First-principles data

| crystal | method | remark | energy of reaction with all species adsorbed separately [eV] |
|---|---|---|---|
| loss of one N atom from adsorbed NH2N to the Ru(10-15) surface, leaving NH2* and N* | optB88-vdW//rev-vdW-DF2 | not checked against measurements | -2.07 |